Relaxed structures from a DFT study of interstitial Si in InAlP2 (P-4m2)

They can include metastable forms and reference structures, such as a clean host or a free molecule. Learned potentials proposed many of the starting structures, and made any amorphous part.

A periodic cell (Al24In24P48Si, charge +3, atomic moments summing to 0.5 μB), relaxed in r2SCAN:
97
Lattice="0 8.0328 11.3876 8.0328 -12.0491 0 8.0328 12.0491 0" pbc="T T T"
In 8.035 -0.01 0
In 4.037 4.014 0.007
In 8.035 4.011 0.009
In 12.03 4.014 0.009
In 8.034 8.039 0.012
P 12.048 -2.008 1.549
P 4.052 1.998 1.533
P 8.035 1.996 1.547
P 12.014 1.999 1.535
P 4.051 6.035 1.527
P 8.033 6.025 1.548
P 12.014 6.033 1.53
P 8.034 -9.965 1.591
P 8.033 -6.095 1.591
P 4.016 -2.007 1.55
P 8.032 -2.029 1.566
P 8.032 10.062 1.565
Si 8.034 -8.029 2.842
Al 5.915 -5.914 2.85
Al 10.149 -5.911 2.846
Al 6.012 -1.994 2.844
Al 10.051 -1.994 2.844
Al 2.115 1.898 2.849
Al 6.042 1.992 2.847
Al 6.041 6.038 2.846
Al 10.023 6.037 2.849
Al 6.012 10.025 2.844
Al 10.05 10.026 2.845
Al 13.949 1.899 2.851
Al 10.022 1.994 2.851
P 6.033 -0.001 4.142
P 10.036 -0.001 4.142
P 1.937 4.021 4.105
P 6.016 4.015 4.12
P 10.053 4.016 4.124
P 14.129 4.018 4.108
P 6.039 8.029 4.138
P 10.029 8.03 4.139
P 6.016 -3.98 4.165
P 10.052 -3.98 4.165
P 2.016 -0.037 4.164
P 14.053 -0.038 4.164
In 8.034 -3.994 5.69
In 4.038 -0.026 5.693
In 8.034 -0.005 5.689
In 12.031 -0.026 5.693
In 8.034 4.021 5.691
In 8.034 8.038 5.7
In 4.048 8.05 5.69
In 12.021 8.053 5.689
In 8.034 12.022 5.697
In 4.119 4.025 5.773
In 11.953 4.024 5.779
In 8.032 16.067 5.938
P 8.033 -2.003 7.244
P 3.993 1.987 7.232
P 8.03 2.006 7.227
P 12.07 1.985 7.235
P 8.032 6.023 7.237
P 4.005 6.052 7.249
P 4.032 10.033 7.248
P 12.036 10.035 7.249
P 8.032 -5.953 7.3
P 12.059 6.058 7.251
P 8.033 10.035 7.251
P 8.031 13.988 7.296
Al 6.014 -2.017 8.509
Al 10.052 -2.017 8.507
Al 6.018 2.02 8.505
Al 10.043 2.021 8.5
Al 6.032 6.027 8.538
Al 10.032 6.03 8.535
Al 6.032 10.039 8.547
Al 10.032 10.039 8.547
Al 2.02 6.031 8.573
Al 14.042 6.033 8.573
Al 6.013 14.047 8.577
Al 10.049 14.048 8.576
P 5.956 0.003 9.787
P 10.115 0.007 9.78
P 2.001 4.019 9.84
P 6 4.004 9.825
P 10.069 4.004 9.818
P 14.068 4.019 9.839
P 6.037 8.026 9.831
P 10.032 8.026 9.831
P 2.044 8.055 9.838
P 14.027 8.055 9.84
P 6.031 12.039 9.849
P 10.039 12.041 9.848
In 8.038 0.003 11.142
In 8.037 4.119 11.292
In 8.036 19.988 11.299
In 4.001 4.036 11.384
In 12.066 4.037 11.381
In 4.048 8.016 11.385
In 12.021 8.017 11.386

A periodic cell (Al12In12P24Si, charge +4), relaxed in r2SCAN:
49
Lattice="-4.0164 -8.0328 -5.6938 4.0164 -8.0328 5.6938 -8.0328 4.0164 5.6938" pbc="T T T"
P -4.021 -6.123 -4.068
Si -4.015 -8.032 -2.852
Al -6.143 -5.91 -2.848
P -5.925 -8.032 -1.626
P -2.098 -8.031 -1.624
P -2.039 -12.1 -1.549
P -6.02 -3.994 -1.518
P -2.018 -3.973 -1.533
In -8.02 -3.99 0.016
In -4.023 -4.01 0.014
In -4.019 -8.027 0.25
P -7.976 -6.009 1.535
P -7.998 -1.986 1.533
P -4.046 -2.002 1.529
P -4.008 -10.107 1.577
P -0.029 -10.096 1.575
P -4.018 -5.961 1.601
P -0.022 -5.971 1.573
P -0.001 -1.913 1.62
Al -6.017 -10.051 2.843
Al -9.927 -6.131 2.838
Al -2.126 -2.121 2.848
Al -6.023 -2.017 2.839
Al -9.923 -1.9 2.839
Al -2.025 -10.044 2.884
Al -6.02 -6.036 2.883
Al -2.023 -6.027 2.884
P -5.955 -12.056 4.112
P -5.981 -8.061 4.133
P -2.005 -8.035 4.124
P 1.932 -8.042 4.09
P -6.069 -4.013 4.134
P -5.945 0.024 4.095
P -2.042 -4.04 4.167
In -8.012 -7.908 5.555
In -7.981 -0.124 5.554
In -3.98 -8.014 5.691
In -0.03 -8.034 5.687
In -4.052 -4.046 5.695
In -0.033 -4.022 5.682
In -7.906 -4.018 5.831
In -4.122 -0.024 5.813
P -4.018 -6.031 7.243
P -0.021 -6.025 7.203
P -3.999 -2.049 7.247
Al -6.007 -6.027 8.507
Al -2.004 -6 8.494
Al -6.011 -2.023 8.515
In -4.022 -4.017 11.131

A periodic cell (Al24In24P48Si), relaxed in r2SCAN:
97
Lattice="0 8.0328 11.3876 8.0328 -12.0491 0 8.0328 12.0491 0" pbc="T T T"
In 12.059 -4.012 0.017
In 8.04 3.986 0.007
In 4.287 -4.02 0.085
Si 7.121 -4.023 1.236
P 8.028 -9.974 1.51
P 12.058 -1.995 1.535
P 8.031 1.94 1.525
P 4.019 2.015 1.528
P 12.052 2.004 1.526
P 4.016 6.027 1.548
P 8.039 6.019 1.527
P 8.04 10.045 1.482
P 4.024 -1.968 1.55
P 12.051 5.991 1.575
P 8.058 -2.006 1.737
P 8.055 -6.03 1.768
Al 2.001 2.015 2.813
Al 6.021 2.01 2.833
Al 10.043 2.001 2.824
Al 14.059 2.008 2.824
Al 6.037 6.037 2.825
Al 10.035 6.025 2.834
Al 6.055 10.038 2.798
Al 10.028 10.042 2.79
Al 5.984 -6.046 2.935
Al 10.105 -6.029 2.932
Al 5.99 -1.972 2.912
Al 10.104 -1.99 2.903
P 1.958 -0.011 4.08
P 14.095 -0.013 4.094
P 2.021 3.986 4.15
P 6.029 4.026 4.115
P 10.036 4.009 4.116
P 6.031 8.051 4.11
P 10.068 8.051 4.107
P 6.024 -4.002 4.182
P 10.037 -3.993 4.159
P 5.994 0.038 4.17
P 10.08 0.021 4.151
P 14.041 3.969 4.171
In 3.941 -0.036 5.632
In 8.055 8.072 5.635
In 8.032 -4.02 5.726
In 8.042 -0.016 5.652
In 12.11 -0.018 5.655
In 4.029 4.004 5.68
In 8.034 4.014 5.662
In 12.031 3.987 5.685
In 4.017 8.104 5.652
In 12.055 8.075 5.699
In 8.036 12.066 5.693
In 8.034 16.054 5.689
P 3.933 1.949 7.149
P 3.951 6.084 7.127
P 8.053 -6.045 7.248
P 8.037 -1.991 7.242
P 8.048 1.99 7.195
P 12.119 1.967 7.198
P 12.105 6.038 7.173
P 8.047 6.057 7.172
P 8.035 10.047 7.23
P 4.03 10.062 7.252
P 12.035 10.066 7.256
P 8.047 14.062 7.255
Al 5.955 1.917 8.347
Al 5.962 6.115 8.34
Al 10.105 1.944 8.412
Al 10.1 6.096 8.399
Al 6.026 -1.989 8.537
Al 10.042 -1.995 8.537
Al 2.026 6.004 8.547
Al 14.074 6.022 8.527
Al 6.038 10.038 8.541
Al 10.029 10.051 8.542
Al 6.049 14.057 8.549
Al 10.046 14.086 8.564
P 5.736 4.017 9.342
P 10.29 4.029 9.55
P 6.025 0.038 9.817
P 10.041 0.031 9.824
P 14.066 4.02 9.837
P 2.018 8.039 9.816
P 6.032 8.001 9.805
P 10.041 8.016 9.809
P 14.061 8.04 9.814
P 6.036 12.043 9.836
P 10.041 12.054 9.835
P 2.139 4.023 9.879
In 7.998 4.004 10.351
In 8.099 16.053 11.331
In 8.04 -3.975 11.363
In 8.03 0.117 11.384
In 8.034 7.927 11.372
In 4.022 8.04 11.363
In 12.052 8.037 11.36
In 4.021 12.058 11.375
In 12.049 12.055 11.376

A periodic cell (Al12In12P24Si), relaxed in r2SCAN with forces of up to 0.13 eV/Å left:
49
Lattice="-4.0164 -8.0328 -5.6938 4.0164 -8.0328 5.6938 -8.0328 4.0164 5.6938" pbc="T T T"
Al -2.003 -10.004 -2.819
Al -5.939 -5.984 -2.802
Al -2.002 -6.057 -2.744
P -2.021 -12.01 -1.569
P -1.996 -8.053 -1.481
P -5.988 -7.988 -1.526
P -6.057 -3.985 -1.48
P -2.241 -4.256 -1.266
In -3.999 -12.073 0.016
In -0.062 -12.056 0.014
In -7.997 -7.902 0.014
In 0.024 -15.918 0.073
In -4.013 -8.05 0.055
In 0.012 -7.929 0.071
In -8.045 -3.893 0.09
In -4.202 -4.129 0.255
P -0.239 -10.018 1.513
P -0.042 -5.873 1.503
P 0.075 -13.959 1.647
P -4.101 -10.071 1.577
P -8.023 -5.934 1.607
P -4.01 -2.027 1.634
P 0.034 -1.899 1.566
P -4.072 -6.13 1.718
P -8.03 -1.885 1.66
Al -6.053 -10.005 2.903
Al -2.148 -10.02 2.904
Al -1.993 -5.997 2.874
Al -1.951 -1.952 2.851
Al -6.009 -1.939 2.916
Al -6.067 -6.019 2.959
Al 1.327 -10.414 3.14
Si 2.188 -7.975 3.992
P -1.952 -3.959 4.105
P -5.987 0.085 4.149
P -5.961 -12.002 4.177
P -6.049 -8.009 4.241
P -1.995 -8.008 4.172
P -6.036 -3.966 4.192
In 0.116 -8.201 5.61
In -3.958 -3.765 5.6
In -8.071 0.206 5.607
In -4 -7.957 5.74
P -3.567 -5.802 7.016
P 0.213 -6.1 7.164
P -4.007 -1.867 7.246
Al -6.065 -1.888 8.44
Al -1.738 -5.957 8.519
P -4.579 -5.698 8.922

A periodic cell (Al24In24P48Si), relaxed in r2SCAN:
97
Lattice="0 8.0328 11.3876 8.0328 -12.0491 0 8.0328 12.0491 0" pbc="T T T"
In 12.051 -3.982 0.014
In 0.044 0.015 0.014
In 12.019 -0.014 0.013
In 8.057 4.056 0.011
P 12.43 2.174 1.281
P 8.153 -10.024 1.536
P 8.058 -6.022 1.536
P 4.025 -1.978 1.547
P 8.003 -2.039 1.535
P 3.998 2.01 1.507
P 7.843 1.971 1.484
P 4.038 6.036 1.54
P 8.032 6.08 1.516
P 12.115 6.12 1.506
P 8.036 10.048 1.545
P 12.009 -1.982 1.6
Al 10.071 6.146 2.741
Al 10.063 -6.066 2.834
Al 14.222 2.078 2.849
Al 6.038 6.039 2.841
Al 6.031 10.056 2.845
Al 10.043 10.078 2.837
Al 6.067 -6.003 2.852
Al 9.973 -2.135 2.863
Al 6.014 -2.003 2.86
Al 2.058 2.009 2.854
Al 5.916 2.009 2.858
Al 9.401 1.584 3.122
P 11.503 2.335 3.228
Si 10.283 4.09 4.001
P 2.001 0.013 4.147
P 14.064 0.025 4.104
P 2.055 4.001 4.14
P 6.04 4.02 4.122
P 6.036 8.045 4.136
P 10.069 8.085 4.12
P 10.04 -4.102 4.161
P 6.037 -4.001 4.157
P 5.982 0.001 4.166
P 14.132 4.076 4.174
P 9.806 -0.331 4.364
In 8.158 3.87 5.537
In 12.01 0.084 5.601
In 8.038 -4.048 5.712
In 3.978 0.006 5.719
In 0.059 4.036 5.704
In 4.051 4.031 5.689
In 8.062 8.013 5.666
In 12.056 8.048 5.7
In 4.03 8.063 5.693
In 8.016 12.049 5.688
In 12.116 4.136 5.787
In 7.842 -0.127 5.896
P 8.108 5.936 7.127
P 4.025 2.026 7.243
P 8.049 1.998 7.241
P 12.077 2.033 7.23
P 4.052 6.038 7.222
P 8.036 10.028 7.221
P 4.027 10.099 7.205
P 8.035 14.063 7.234
P 8.059 -6.034 7.279
P 12.103 6.117 7.333
P 12.045 10.047 7.268
P 7.998 -2.128 7.364
Al 10.078 -2.01 8.54
Al 6.048 2.042 8.508
Al 10.073 2.015 8.521
Al 2.049 6.036 8.531
Al 6.092 6.004 8.452
Al 10.05 6.033 8.529
Al 6.023 10.046 8.51
Al 10.027 10.045 8.537
Al 6.031 14.052 8.537
Al 10.038 14.08 8.522
Al 5.992 -2.044 8.603
Al 14.098 6.05 8.591
P 6.099 0.035 9.771
P 10.072 0.009 9.812
P 2.025 4.032 9.822
P 6.056 4.04 9.793
P 10.064 4.025 9.821
P 14.045 4.018 9.831
P 2.036 8.033 9.832
P 6.036 8.009 9.765
P 10.017 8.042 9.839
P 6.055 12.04 9.833
P 10.04 12.068 9.819
P 14.068 8.025 9.911
In 12.109 12.253 11.248
In 4.056 4.091 11.342
In 8.032 16.106 11.348
In 8.069 0.009 11.371
In 8.049 4 11.356
In 4.05 8.031 11.354
In 7.994 7.973 11.351
In 4.038 12.072 11.37

A periodic cell (Al12In12P24Si), relaxed in r2SCAN with forces of up to 0.10 eV/Å left:
49
Lattice="-4.0164 -8.0328 -5.6938 4.0164 -8.0328 5.6938 -8.0328 4.0164 5.6938" pbc="T T T"
Al -6.085 -5.988 -2.882
Al -2.185 -6.004 -2.8
P -1.978 -12.032 -1.598
P -2.036 -8.029 -1.555
P -6.112 -4.002 -1.592
P -5.971 -7.964 -1.548
P -2.171 -4 -1.499
In -8.204 -4.095 -0.172
In -0.081 -4.025 -0.073
In -3.982 -11.972 -0.038
In -3.995 -7.961 0.029
In -0.079 -8.044 0.043
In -7.973 -7.938 0.013
In -4.317 -3.876 0.242
P -3.444 -1.744 1.373
P -0.104 -14.058 1.52
P -4.024 -9.995 1.528
P 0.012 -6.002 1.522
P -8.357 -2.141 1.47
P 0.199 -2.003 1.484
P -0.043 -10.06 1.553
P -7.939 -5.975 1.551
P -3.973 -5.998 1.603
Si -6.438 -3.153 2.157
Al 1.966 -10.069 2.83
Al -6.052 -10.015 2.766
Al -2.037 -10.041 2.838
Al -9.924 -6.007 2.823
Al -5.217 -1.321 2.788
Al -5.974 -6.129 2.875
Al -1.971 -6.002 2.852
Al -1.696 -1.924 2.867
P -6.158 -11.994 4.008
P 2.062 -7.98 3.999
P -6.029 -8.117 4.141
P -2.006 -8.035 4.144
P -1.973 -3.962 4.101
P -6.142 -4.194 4.174
P -5.99 0.312 4.195
In 0.092 -7.848 5.528
In -4.035 -3.988 5.598
In -4.019 -8.111 5.7
In -8.038 -8.037 5.679
In 3.976 -8.02 5.668
P -4.016 -1.971 7.127
P -4.094 -6.036 7.153
P -0.042 -5.947 7.188
Al -2.082 -5.898 8.413
Al -5.982 -1.954 8.447

A periodic cell (Al24In24P48Si, charge -2), relaxed in r2SCAN:
97
Lattice="0 8.0328 11.3876 8.0328 -12.0491 0 8.0328 12.0491 0" pbc="T T T"
In 8.049 -8.065 0.034
In 3.939 -3.991 0.045
In 12.114 -4.003 0.038
In 4.035 -0.019 0.045
In 4.009 4.019 0.033
In 8.012 12.024 0.035
In 11.999 -0.024 0.053
In 8.028 8.068 0.058
P 8.002 2.083 1.408
P 7.976 -2.061 1.483
P 12.078 2.052 1.498
P 8.008 -10.076 1.592
P 8.019 -6.031 1.55
P 3.943 -2.017 1.599
P 12.076 -2.036 1.583
P 4.012 2.011 1.555
P 4.009 6.031 1.575
P 8.022 6.026 1.555
P 12.026 6.039 1.571
P 7.989 10.059 1.639
Al 10.001 -2.094 2.711
Al 10.015 2.077 2.672
Al 5.988 -2.099 2.785
Al 6.072 2.025 2.812
Al 6.013 -6.047 2.852
Al 10.021 -6.027 2.861
Al 2.004 1.993 2.856
Al 14.016 1.95 2.891
Al 6.014 6.046 2.866
Al 10.023 6.029 2.87
Al 9.997 10.062 2.923
Al 5.98 10.11 2.962
P 9.966 -0.001 3.695
P 5.984 -0.062 3.945
P 10.023 -4.011 4.146
P 2.002 4.009 4.147
P 5.987 4.033 4.119
P 10.063 4.007 4.109
P 14.053 3.997 4.141
P 6.012 -4.046 4.154
P 2.002 0.019 4.209
P 6.022 8.043 4.173
P 10.012 8.029 4.179
P 13.809 0.025 4.285
Si 7.997 0.83 4.49
In 8.023 3.678 5.575
In 8.019 -3.995 5.704
In 4.107 -0.022 5.697
In 4.015 4.022 5.693
In 12.046 4.021 5.697
In 16.057 4.017 5.698
In 4.009 8.021 5.708
In 12.034 8.031 5.71
In 7.911 12.044 5.668
In 8.012 7.967 5.764
In 11.489 -0.004 5.917
In 8.734 0.055 6.726
P 8.023 -6.025 7.248
P 4.029 2 7.229
P 8.021 5.882 7.188
P 8.023 10.036 7.247
P 8.039 14.049 7.231
P 12.078 2.077 7.297
P 3.998 6.01 7.257
P 12.029 6.024 7.258
P 4.034 9.966 7.304
P 12.047 10.031 7.271
P 7.98 -2.207 7.484
P 8.01 2.303 7.7
Al 6.039 6.003 8.521
Al 9.992 6.018 8.531
Al 10.023 10.05 8.544
Al 6.043 14.087 8.537
Al 10.043 14.056 8.513
Al 5.964 -2.056 8.643
Al 10.067 -2.08 8.622
Al 1.993 6.007 8.563
Al 14.044 6.023 8.553
Al 6.029 10.017 8.559
Al 5.938 2.051 8.657
Al 10.121 2.089 8.674
P 1.97 3.994 9.842
P 6.016 8.001 9.841
P 10.033 8.03 9.828
P 5.977 12.07 9.807
P 10.061 12.075 9.813
P 6.031 0 9.864
P 10.056 -0.006 9.868
P 14.093 4.023 9.854
P 5.925 4.056 9.906
P 10.1 4.091 9.94
P 2.018 7.968 9.918
P 14.007 7.984 9.907
In 7.998 3.977 11.338
In 8.008 12.117 11.292
In 8.026 8.028 11.374
In 12.062 12.087 11.382

A periodic cell (Al24In24P48Si, charge -2), relaxed in r2SCAN:
97
Lattice="0 8.0328 11.3876 8.0328 -12.0491 0 8.0328 12.0491 0" pbc="T T T"
In 12.045 -3.999 0.019
In 12.048 4.139 0.023
In 7.46 0.014 0.199
In 4.714 0.021 1.042
P 12.052 6.241 1.418
P 8.041 -10.048 1.504
P 8.013 -6.038 1.536
P 12.061 -1.967 1.527
P 12.067 2.039 1.476
P 4.019 6.03 1.548
P 8.048 6.039 1.54
P 8.067 10.052 1.536
P 8.061 -2.063 1.588
P 8.086 2.087 1.572
P 3.98 2.27 1.794
P 4.014 -2.239 1.991
Al 5.955 -6.011 2.789
Al 10.022 -6.02 2.832
Al 10.062 -2.014 2.831
Al 14.048 2.008 2.784
Al 10.092 2.051 2.8
Al 6.043 6.042 2.843
Al 10.112 6.064 2.788
Al 6.038 10.071 2.811
Al 1.943 2.05 2.885
Al 6.088 2.08 2.883
Al 6.112 -2.087 2.983
Al 9.981 10.006 2.976
P 10.051 -4.018 4.135
P 10.03 0.03 4.085
P 14.075 0.026 4.106
P 10.114 4.044 4.09
P 14.018 4.011 4.081
P 6.036 8.064 4.116
P 6.076 -4.103 4.226
P 2.012 0.031 4.152
P 6.052 0.023 4.155
P 1.929 4.04 4.151
P 6.089 4.066 4.177
P 9.983 7.987 4.21
In 12.035 0.061 5.611
In 3.998 3.976 5.593
In 8.131 4.008 5.647
In 8.073 -4.054 5.729
In 4.037 -0.019 5.702
In 8.05 0.028 5.685
In 15.985 4.024 5.67
In 12.057 4.056 5.704
In 4.028 8.013 5.668
In 7.995 8.001 5.74
In 12.042 8.019 5.691
In 8.044 12.089 5.671
P 3.98 5.952 7.132
P 3.984 10.099 7.127
P 7.973 -6.065 7.23
P 8.002 -1.99 7.209
P 4.02 2.015 7.216
P 8.058 2.022 7.236
P 12.059 2.022 7.227
P 8.096 5.962 7.199
P 8.055 10.079 7.188
P 8.011 14.073 7.236
P 12.029 6.043 7.288
P 12.023 10.015 7.258
Al 6.039 5.912 8.34
Al 10.028 -1.936 8.436
Al 1.976 5.958 8.436
Al 6.007 10.114 8.367
Al 6.006 -2.021 8.539
Al 6.03 1.999 8.52
Al 10.054 2.038 8.536
Al 10.037 14.037 8.513
Al 6.018 14.06 8.55
Al 14.037 6.035 8.558
Al 10.015 6.08 8.594
Al 10.008 9.99 8.576
P 5.976 8.004 9.335
P 1.987 8.041 9.572
P 6.014 -0.004 9.817
P 10.054 0.016 9.812
P 1.96 3.992 9.777
P 6.072 4.007 9.775
P 10.049 4.034 9.844
P 14.047 4.019 9.847
P 6.027 12.03 9.815
P 10.057 12.043 9.814
P 9.798 8.036 9.931
P 14.061 8.033 9.861
Si 4.009 7.27 10.2
In 4.014 4.597 11.133
In 0.105 8.027 11.341
In 11.933 8.064 11.317
In 8.032 0.007 11.356
In 8.033 4.013 11.384
In 4.023 12.045 11.369
In 8.057 12.066 11.369
In 8.041 16.068 11.378

A periodic cell (Al12In12P24Si, charge -2), relaxed in r2SCAN:
49
Lattice="-4.0164 -8.0328 -5.6938 4.0164 -8.0328 5.6938 -8.0328 4.0164 5.6938" pbc="T T T"
Si -3.288 -8.009 -4.54
P -3.993 -6.073 -3.623
Al -1.965 -10.06 -2.694
Al -6.122 -5.964 -2.65
Al -1.899 -5.935 -2.635
P -2.053 -12.101 -1.549
P -6.079 -8.034 -1.469
P -1.921 -8.015 -1.474
P -2.013 -3.883 -1.46
P -6.269 -3.962 -1.392
In -4.012 -12.055 0.01
In -3.977 -7.973 -0.032
In -4.131 -3.97 -0.044
In -0.012 -3.806 0.029
In 0.023 -8.162 0.113
In -8.682 -4.004 0.298
P -0.033 -10.363 1.385
P -0.049 -5.953 1.43
P -3.954 -9.991 1.454
P -4.008 -5.972 1.524
P -8.045 -6.064 1.631
P -4.026 -1.988 1.583
P -8.041 -1.922 1.603
P -0.001 -1.981 1.829
Al -5.974 -9.986 2.703
Al -1.97 -10.147 2.805
Al -5.991 -6 2.831
Al -1.992 -6.027 2.808
Al 1.915 -5.988 2.751
Al -6.042 -1.983 2.874
Al -2.082 -2.011 2.954
P -5.732 -12.098 3.665
P 1.82 -8.108 3.78
P -1.928 -8.077 4.058
P -5.96 -8.024 4.056
P -6.049 -4.008 4.139
P -6.05 0.054 4.145
P -2.027 -4.054 4.168
In -8.011 -8.668 5.492
In -3.959 -8.081 5.57
In 0.115 -8.092 5.623
In -4.046 -4.035 5.683
In -4.069 0.024 5.725
P -4.012 -6.096 7.147
P 0.091 -6.106 7.159
P -4.058 -2.008 7.193
Al -6.092 -6.141 8.35
Al -1.96 -6.115 8.359
In -3.981 -3.354 10.277

A periodic cell (Al24In24P48Si, charge -2), relaxed in r2SCAN:
97
Lattice="0 8.0328 11.3876 8.0328 -12.0491 0 8.0328 12.0491 0" pbc="T T T"
In 4.039 -4.032 0.005
In 12.053 -4.023 0.003
In 12.064 -0.018 0.013
In 8.051 8.165 0.011
In 8.039 -4.149 0.066
In 3.407 -0.015 0.296
Si 0.756 -0.007 1.142
P 8.049 -6.277 1.447
P 8.041 -2.042 1.528
P 8.051 1.983 1.494
P 12.082 2.003 1.546
P 8.047 6.083 1.519
P 4.025 -2.088 1.622
P 12.056 -2.021 1.569
P 4.022 2.069 1.608
P 4.017 6.021 1.553
P 12.066 6.005 1.556
P 8.035 10.026 1.796
P 8.073 -10.075 1.984
Al 6.094 -6.059 2.796
Al 9.996 -6.047 2.808
Al 10.031 -2.015 2.844
Al 6.063 1.997 2.807
Al 10.041 1.988 2.799
Al 6.038 6.025 2.827
Al 10.047 6.014 2.839
Al 6.053 -2.034 2.852
Al 5.971 10.015 2.947
Al 14.007 1.999 2.973
Al 2.105 2.06 3.04
Al 10.093 9.987 2.976
P 6.054 -4.056 4.126
P 10.044 -4.035 4.119
P 6.026 0.002 4.118
P 10.059 0.01 4.119
P 6.092 4.001 4.093
P 10.01 3.989 4.098
P 2.059 -0.013 4.226
P 14.063 -0.02 4.197
P 14.034 4.037 4.165
P 2.071 4.092 4.229
P 6.02 7.988 4.178
P 10.066 7.956 4.211
In 8.037 0.025 5.648
In 12.005 4.013 5.647
In 8.05 -4.015 5.687
In 4.055 0.008 5.731
In 12.058 0.034 5.69
In 0 4.003 5.672
In 4.123 4.01 5.666
In 8.042 4.028 5.712
In 4 8.002 5.712
In 8.037 8.01 5.725
In 12.094 7.989 5.706
In 8.058 12.025 5.735
P 8.016 -6.05 7.216
P 8.022 -1.973 7.192
P 4.035 2.029 7.245
P 8.041 2.011 7.244
P 12.056 2.041 7.235
P 4.09 5.964 7.209
P 11.999 5.967 7.218
P 12.022 10.031 7.201
P 4.072 10.075 7.164
P 8.011 6.02 7.289
P 8.014 10.012 7.28
P 8.039 14.059 7.251
Al 10.095 -1.941 8.419
Al 2.05 5.935 8.409
Al 5.979 -1.98 8.49
Al 10.061 2.042 8.542
Al 14.01 5.944 8.464
Al 10.038 10.017 8.539
Al 6.03 14.045 8.549
Al 10.051 14.054 8.545
Al 6.024 2.051 8.554
Al 10.024 6.032 8.566
Al 6.009 6.096 8.624
Al 5.997 9.965 8.587
P 2.297 7.996 9.387
P 13.812 7.965 9.588
P 5.985 0.04 9.784
P 10.11 0.035 9.772
P 2.021 4.022 9.838
P 14.072 4.008 9.849
P 6.033 12.028 9.826
P 10.05 12.037 9.827
P 6.053 4.04 9.862
P 10.033 4.026 9.861
P 10.021 8.03 9.866
P 5.804 8.038 9.964
In 8.047 -3.338 10.283
In 8.052 -0.569 11.16
In 7.924 7.996 11.319
In 4.024 12.052 11.378
In 8.038 12.07 11.377
In 12.07 12.054 11.373

A periodic cell (Al12In12P24Si, charge -1, atomic moments summing to 0.5 μB), relaxed in r2SCAN:
49
Lattice="-4.0164 -8.0328 -5.6938 4.0164 -8.0328 5.6938 -8.0328 4.0164 5.6938" pbc="T T T"
Al -5.976 -6.045 -2.911
Al -2.086 -10.025 -2.674
Al -2.048 -6.001 -2.749
P -2.067 -12.084 -1.471
P -6.025 -7.995 -1.535
P -2.076 -3.981 -1.469
P -2.054 -7.984 -1.43
In -8.163 -4.623 -1.04
In -8.088 -7.651 -0.054
In -0.02 -12.037 0.011
In -0.008 -7.977 0.046
In -4.062 -7.979 0.069
In -11.775 -4.04 0.058
In -4.091 -3.977 0.084
In -0.057 -4.003 0.061
Si -8.942 -4.093 1.24
P 0.04 -14.053 1.528
P -4.041 -10.021 1.542
P 0.015 -10.009 1.531
P -4.046 -5.986 1.634
P -0.024 -6 1.624
P -4.037 -1.962 1.603
P -0.024 -2.01 1.625
P -8.022 -2.091 1.752
P -8.018 -6.023 1.989
Al -6.139 -9.95 2.667
Al -1.991 -9.996 2.779
Al 1.999 -10.041 2.876
Al -2.031 -6.012 2.911
Al 2.019 -6.02 2.879
Al -2.034 -1.996 2.902
Al -5.987 -1.993 2.965
Al -5.944 -6.022 3.057
P -6.364 -12.047 3.622
P -1.852 -12.018 3.965
P -6.035 -8.121 4.163
P -2.015 -8.058 4.154
P 2.116 -8.039 4.169
P -6.001 -3.981 4.244
P -2.048 -4.005 4.201
P -6.122 0.053 4.161
In 0.06 -8.047 5.638
In -4.042 -8.274 5.675
In -4.023 -3.977 5.809
In -0.045 -4.047 5.751
P -4.134 -6.174 7.117
P -4.119 -1.797 7.114
P -0.023 -6.079 7.244
Al -2.149 -6.129 8.369

A periodic cell (Al24In24P48Si, charge -1, atomic moments summing to 0.4 μB), relaxed in r2SCAN:
97
Lattice="0 8.0328 11.3876 8.0328 -12.0491 0 8.0328 12.0491 0" pbc="T T T"
In 12.055 -4.061 0.008
In 0.305 -0.016 0.09
Si 3.146 -0.046 1.186
P 8.037 -10.01 1.543
P 8.03 -6.031 1.519
P 8.024 -2.013 1.547
P 12.05 -2.018 1.516
P 8.042 2.005 1.523
P 12.053 2.015 1.461
P 4.008 5.933 1.516
P 8.032 6.005 1.524
P 12.041 6.165 1.458
P 8.033 9.991 1.574
P 4.047 1.968 1.702
P 4.029 -2.02 1.901
Al 5.993 -6.021 2.784
Al 10.033 -6.04 2.827
Al 10.05 -2.009 2.817
Al 10.073 1.999 2.784
Al 14.037 1.996 2.774
Al 6.02 6.006 2.816
Al 10.061 6.029 2.797
Al 6.014 10.029 2.823
Al 1.986 2.009 2.884
Al 6.083 2.009 2.885
Al 6.104 -2.022 2.971
Al 9.976 10.022 2.972
P 10.044 -4.021 4.11
P 10.054 0.008 4.096
P 14.078 0.006 4.097
P 1.979 4.027 4.145
P 6.06 4.02 4.133
P 10.078 4.003 4.071
P 13.996 3.996 4.055
P 6.014 8.015 4.111
P 6.044 -4.071 4.157
P 1.988 0.017 4.197
P 6.033 0.024 4.17
P 10.002 7.967 4.179
In 12.071 0.024 5.633
In 4.022 3.992 5.637
In 8.092 3.992 5.634
In 15.987 3.968 5.604
In 8.054 -4.045 5.696
In 4.013 -0.007 5.719
In 8.049 0.065 5.651
In 12.047 4.022 5.675
In 4.015 8.006 5.667
In 8.001 7.988 5.697
In 12.041 8.012 5.677
In 8.021 12.079 5.704
P 7.945 -6.113 7.141
P 7.978 -1.954 7.125
P 4.016 2.02 7.238
P 8.053 2.026 7.24
P 12.049 2.009 7.222
P 4.027 5.981 7.195
P 8.087 5.963 7.194
P 12.06 6.014 7.244
P 8.065 10.043 7.18
P 12.07 10.011 7.237
P 4.025 10.06 7.166
P 8.008 14.077 7.244
Al 9.99 -1.938 8.358
Al 1.926 5.933 8.362
Al 6.084 5.97 8.444
Al 6.058 10.089 8.424
Al 6.047 -2.046 8.54
Al 6.032 2.002 8.526
Al 10.053 2.002 8.537
Al 10.058 6.012 8.532
Al 10.051 10.022 8.514
Al 6.009 14.065 8.537
Al 10.028 14.057 8.528
Al 14.06 6.046 8.555
P 1.709 8.034 9.344
P 6.251 8.056 9.572
P 6.025 -0.01 9.81
P 10.049 -0.035 9.798
P 1.984 4.024 9.796
P 6.043 4.014 9.806
P 10.055 4.005 9.832
P 14.052 4.016 9.832
P 10.053 8.019 9.823
P 6.019 12.032 9.803
P 10.041 12.038 9.802
P 14.197 8.026 9.879
In 3.966 7.481 10.311
In 4.014 4.307 11.32
In 12.118 8.019 11.313
In 8.035 -0.005 11.351
In 8.035 4.013 11.369
In 8.03 8.024 11.381
In 4.016 11.904 11.362
In 8.032 12.041 11.351
In 12.048 12.124 11.365
In 8.031 16.053 11.372
